Simulation summary

r2SCAN+D3(BJ) predicts that the (110) surface of Ge3Si (I-42d) (4.0 Å film, hydrogen-capped) has a surface energy referenced to the bulk and molecular H2 of 0.361 J/m^2.
PET-OMAD-S (machine-learned potential) predicts that Sn incorporated on the P sublattice (site 5 of 5) in AsGa5InP5 (Cm, No. 8) (substitution level 1/15) has a substitution energy of 1.4 eV.